Computed values

With Boltzmann equation in PET-MAD, on a structure that the potential relaxed and DFT didn't, we obtain for SrHgGeSe4 in Ama2 (temperature: 300) an off-diagonal fraction κOD/κL at room temperature (phonon Boltzmann transport, MLFF) of 24 %, a proportion of heat-carrying phonon scattering due to 4-phonon interactions at room temperature (Peierls-Boltzmann equation, machine-learning force field) of 16 % and a MFP below which phonons contribute 50% of κ_lat at room temperature (ML potential, BTE) of 8.3 nm.
Calculations on lithium chromate in I-42d (temperature: 300) with Boltzmann equation in PET-OMat, on a structure that the potential relaxed and DFT didn't yield an off-diagonal fraction κOD/κL at room temperature (phonon Boltzmann transport, MLFF) of 9 %, a proportion of heat-carrying phonon scattering due to 4-phonon interactions at room temperature (Peierls-Boltzmann equation, machine-learning force field) of 11 % and a MFP below which phonons contribute 50% of κ_lat at room temperature (ML potential, BTE) of 24.2 nm.
With Boltzmann equation in PET-MAD, on a structure that the potential relaxed and DFT didn't, we obtain for Ba2BeN2 in I4/mmm (temperature: 300) an off-diagonal fraction κOD/κL at room temperature (phonon Boltzmann transport, MLFF) of 6 %, a proportion of heat-carrying phonon scattering due to 4-phonon interactions at room temperature (Peierls-Boltzmann equation, machine-learning force field) of 16 % and a MFP below which phonons contribute 50% of κ_lat at room temperature (ML potential, BTE) of 11.8 nm.
Calculations on BaB2S4 in Cccm (temperature: 300) with Boltzmann equation in PET-MAD, on a structure that the potential relaxed and DFT didn't yield an off-diagonal fraction κOD/κL at room temperature (phonon Boltzmann transport, MLFF) of 2 %, a proportion of heat-carrying phonon scattering due to 4-phonon interactions at room temperature (Peierls-Boltzmann equation, machine-learning force field) of 5 % and a MFP below which phonons contribute 50% of κ_lat at room temperature (ML potential, BTE) of 23.3 nm.
Calculations on Ag2BeSiO4 in I-4 (temperature: 300) with Boltzmann equation in PET-MAD, on a structure that the potential relaxed and DFT didn't yield an off-diagonal fraction κOD/κL at room temperature (phonon Boltzmann transport, MLFF) of 15 %, a proportion of heat-carrying phonon scattering due to 4-phonon interactions at room temperature (Peierls-Boltzmann equation, machine-learning force field) of 22 % and a MFP below which phonons contribute 50% of κ_lat at room temperature (ML potential, BTE) of 2.6 nm.
With Boltzmann equation in PET-MAD, on a structure that the potential relaxed and DFT didn't, we obtain for ZnInGaO4 in R3m (temperature: 300) an off-diagonal fraction κOD/κL at room temperature (phonon Boltzmann transport, MLFF) of 2 %, a proportion of heat-carrying phonon scattering due to 4-phonon interactions at room temperature (Peierls-Boltzmann equation, machine-learning force field) of 5 % and a MFP below which phonons contribute 50% of κ_lat at room temperature (ML potential, BTE) of 116.9 nm.
With Boltzmann equation in PET-MAD, on a structure that the potential relaxed and DFT didn't, we obtain for TlLu2Ga3O9 in P63cm (temperature: 300) an off-diagonal fraction κOD/κL at room temperature (phonon Boltzmann transport, MLFF) of 5 %, a proportion of heat-carrying phonon scattering due to 4-phonon interactions at room temperature (Peierls-Boltzmann equation, machine-learning force field) of 5 % and a MFP below which phonons contribute 50% of κ_lat at room temperature (ML potential, BTE) of 81.7 nm.
Calculations on cubic K2Sn2O3 (temperature: 300) with Boltzmann equation in PET-MAD, on a structure that the potential relaxed and DFT didn't yield an off-diagonal fraction κOD/κL at room temperature (phonon Boltzmann transport, MLFF) of 20 %, a proportion of heat-carrying phonon scattering due to 4-phonon interactions at room temperature (Peierls-Boltzmann equation, machine-learning force field) of 17 % and a MFP below which phonons contribute 50% of κ_lat at room temperature (ML potential, BTE) of 16.1 nm.
With Boltzmann equation in PET-MAD, on a structure that the potential relaxed and DFT didn't, we obtain for K2PtTe2 in Immm (temperature: 300) an off-diagonal fraction κOD/κL at room temperature (phonon Boltzmann transport, MLFF) of 3 %, a proportion of heat-carrying phonon scattering due to 4-phonon interactions at room temperature (Peierls-Boltzmann equation, machine-learning force field) of 14 % and a MFP below which phonons contribute 50% of κ_lat at room temperature (ML potential, BTE) of 25.9 nm.
Calculations on Cs2CaSnO4 in Pnma (temperature: 300) with Boltzmann equation in PET-MAD, on a structure that the potential relaxed and DFT didn't yield an off-diagonal fraction κOD/κL at room temperature (phonon Boltzmann transport, MLFF) of 36 %, a proportion of heat-carrying phonon scattering due to 4-phonon interactions at room temperature (Peierls-Boltzmann equation, machine-learning force field) of 15 % and a MFP below which phonons contribute 50% of κ_lat at room temperature (ML potential, BTE) of 2.2 nm.
Calculations on BaNiCo2O6 in P-31m (temperature: 300) with Boltzmann equation in PET-MAD, on a structure that the potential relaxed and DFT didn't yield an off-diagonal fraction κOD/κL at room temperature (phonon Boltzmann transport, MLFF) of 2 %, a proportion of heat-carrying phonon scattering due to 4-phonon interactions at room temperature (Peierls-Boltzmann equation, machine-learning force field) of 5 % and a MFP below which phonons contribute 50% of κ_lat at room temperature (ML potential, BTE) of 26.2 nm.
With Boltzmann equation in PET-MAD, on a structure that the potential relaxed and DFT didn't, we obtain for Cs2CuInP2 in Ibam (temperature: 300) an off-diagonal fraction κOD/κL at room temperature (phonon Boltzmann transport, MLFF) of 14 %, a proportion of heat-carrying phonon scattering due to 4-phonon interactions at room temperature (Peierls-Boltzmann equation, machine-learning force field) of 15 % and a MFP below which phonons contribute 50% of κ_lat at room temperature (ML potential, BTE) of 8.6 nm.
Calculations on RbP2N3F2 in Fdd2 (temperature: 300) with Boltzmann equation in PET-MAD, on a structure that the potential relaxed and DFT didn't yield an off-diagonal fraction κOD/κL at room temperature (phonon Boltzmann transport, MLFF) of 15 %, a proportion of heat-carrying phonon scattering due to 4-phonon interactions at room temperature (Peierls-Boltzmann equation, machine-learning force field) of 15 % and a MFP below which phonons contribute 50% of κ_lat at room temperature (ML potential, BTE) of 4.5 nm.
With Boltzmann equation in PET-MAD, on a structure that the potential relaxed and DFT didn't, we obtain for Na2GeWN4 in Pmn21 (temperature: 300) an off-diagonal fraction κOD/κL at room temperature (phonon Boltzmann transport, MLFF) of 2 %, a proportion of heat-carrying phonon scattering due to 4-phonon interactions at room temperature (Peierls-Boltzmann equation, machine-learning force field) of 8 % and a MFP below which phonons contribute 50% of κ_lat at room temperature (ML potential, BTE) of 70.5 nm.
With Boltzmann equation in PET-MAD, on a structure that the potential relaxed and DFT didn't, we obtain for BaCd2P2 in P-3m1 (temperature: 300) an off-diagonal fraction κOD/κL at room temperature (phonon Boltzmann transport, MLFF) of 1 %, a proportion of heat-carrying phonon scattering due to 4-phonon interactions at room temperature (Peierls-Boltzmann equation, machine-learning force field) of 22 % and a MFP below which phonons contribute 50% of κ_lat at room temperature (ML potential, BTE) of 39.9 nm.
With Boltzmann equation in PET-MAD, on a structure that the potential relaxed and DFT didn't, we obtain for K2SnWO6 in Fm-3m (temperature: 300, grain: 20) an off-diagonal fraction κOD/κL at room temperature (phonon Boltzmann transport, MLFF) of 3 %, a proportion of heat-carrying phonon scattering due to 4-phonon interactions at room temperature (Peierls-Boltzmann equation, machine-learning force field) of 8 %, a MFP below which phonons contribute 50% of κ_lat at room temperature (ML potential, BTE) of 31.6 nm and a direction-averaged κL for 20 nm grains at room temperature from the phonon BTE with an MLIP of 6.97 W/(m·K).
With Boltzmann equation in PET-MAD, on a structure that the potential relaxed and DFT didn't, we obtain for BaGa2Se2S2 in Cccm (temperature: 300) an off-diagonal fraction κOD/κL at room temperature (phonon Boltzmann transport, MLFF) of 4 %, a proportion of heat-carrying phonon scattering due to 4-phonon interactions at room temperature (Peierls-Boltzmann equation, machine-learning force field) of 10 % and a MFP below which phonons contribute 50% of κ_lat at room temperature (ML potential, BTE) of 20.0 nm.
Calculations on K2Li3InO4 in P-1 (temperature: 300) with Boltzmann equation in PET-MAD, on a structure that the potential relaxed and DFT didn't yield an off-diagonal fraction κOD/κL at room temperature (phonon Boltzmann transport, MLFF) of 34 %, a proportion of heat-carrying phonon scattering due to 4-phonon interactions at room temperature (Peierls-Boltzmann equation, machine-learning force field) of 17 % and a MFP below which phonons contribute 50% of κ_lat at room temperature (ML potential, BTE) of 5.7 nm.
Calculations on BaGaBO4 in P-6 (temperature: 300) with Boltzmann equation in PET-MAD, on a structure that the potential relaxed and DFT didn't yield an off-diagonal fraction κOD/κL at room temperature (phonon Boltzmann transport, MLFF) of 7 %, a proportion of heat-carrying phonon scattering due to 4-phonon interactions at room temperature (Peierls-Boltzmann equation, machine-learning force field) of 10 % and a MFP below which phonons contribute 50% of κ_lat at room temperature (ML potential, BTE) of 22.2 nm.
With Boltzmann equation in PET-OMat, on a structure that the potential relaxed and DFT didn't, we obtain for ZrNiSi in F-43m (temperature: 300) an off-diagonal fraction κOD/κL at room temperature (phonon Boltzmann transport, MLFF) of 1 %, a proportion of heat-carrying phonon scattering due to 4-phonon interactions at room temperature (Peierls-Boltzmann equation, machine-learning force field) of 4 % and a MFP below which phonons contribute 50% of κ_lat at room temperature (ML potential, BTE) of 95.7 nm.
With Boltzmann equation in PET-MAD, on a structure that the potential relaxed and DFT didn't, we obtain for CaAl2S4 in I422 (temperature: 300) an off-diagonal fraction κOD/κL at room temperature (phonon Boltzmann transport, MLFF) of 9 %, a proportion of heat-carrying phonon scattering due to 4-phonon interactions at room temperature (Peierls-Boltzmann equation, machine-learning force field) of 19 % and a MFP below which phonons contribute 50% of κ_lat at room temperature (ML potential, BTE) of 5.2 nm.
Calculations on ThOSe in P4/nmm (temperature: 300) with Boltzmann equation in PET-MAD, on a structure that the potential relaxed and DFT didn't yield an off-diagonal fraction κOD/κL at room temperature (phonon Boltzmann transport, MLFF) of 1 %, a proportion of heat-carrying phonon scattering due to 4-phonon interactions at room temperature (Peierls-Boltzmann equation, machine-learning force field) of 6 % and a MFP below which phonons contribute 50% of κ_lat at room temperature (ML potential, BTE) of 16.4 nm.
With Boltzmann equation in PET-MAD, on a structure that the potential relaxed and DFT didn't, we obtain for Pt2HfSe4S2 in P-3m1 (temperature: 300) an off-diagonal fraction κOD/κL at room temperature (phonon Boltzmann transport, MLFF) of 0.0 %, a proportion of heat-carrying phonon scattering due to 4-phonon interactions at room temperature (Peierls-Boltzmann equation, machine-learning force field) of 5 % and a MFP below which phonons contribute 50% of κ_lat at room temperature (ML potential, BTE) of 92.2 nm.
With Boltzmann equation in PET-MAD, on a structure that the potential relaxed and DFT didn't, we obtain for CsPdTe2 in C2/m (temperature: 300) an off-diagonal fraction κOD/κL at room temperature (phonon Boltzmann transport, MLFF) of 34 %, a proportion of heat-carrying phonon scattering due to 4-phonon interactions at room temperature (Peierls-Boltzmann equation, machine-learning force field) of 12 %, a MFP below which phonons contribute 50% of κ_lat at room temperature (ML potential, BTE) of 4.2 nm, an a-axis lattice thermal conductivity at room temperature (BTE, machine-learned potential) of 0.31 W/(m·K), a lattice thermal conductivity along the b axis at room temperature from the Boltzmann transport equation with a machine-learning potential of 0.16 W/(m·K) and a lattice thermal conductivity along the c axis at room temperature (BTE, MLIP) of 0.34 W/(m·K).